DFT results

| Compound | Space group | System | Theory | Remark | Result |
|---|---|---|---|---|---|
| Hf3O | R-3c | Se substituting for O, 1 in 8 | DFT-PBE | - | density of states within about 0.4 eV of the Fermi level 0.535 states/eV per atom |
| Al3CoNi2 | P-3m1 | neutral V_{Ni}, 36-atom cell | DFT-PBEsol | - | density of states within about 0.4 eV of the Fermi level 0.559 states/eV per atom |
| H3NaZn | Pm-3m | - | DFT (LDA) | - | density of states within about 0.4 eV of the Fermi level 0.073 states/eV per atom |
| NiTi2 | Fm-3m | Pt substituting for Ni, 1 in 8 | DFT-PBEsol | - | density of states within about 0.4 eV of the Fermi level 1.549 states/eV per atom; net spin moment of the cell 0.022 μB; largest spin moment on one atom 0.001 μB |
| Al6Cu3Pt | P3m1 | - | DFT (r2SCAN) | - | density of states within about 0.4 eV of the Fermi level 0.237 states/eV per atom |
| D019 ZrNi3 | P63/mmc | - | DFT (LDA) | - | density of states within about 0.4 eV of the Fermi level 0.362 states/eV per atom |
| cubic Laves phase Ir2Y | - | - | optB86b-vdW | doubtful: the average over energy may be far from the value at the Fermi level itself, and can even change the other way | density of states within about 0.4 eV of the Fermi level 0.747 states/eV per atom |
| CCu3Hg | R-3m | - | DFT-PBEsol | - | density of states within about 0.4 eV of the Fermi level 0.307 states/eV per atom |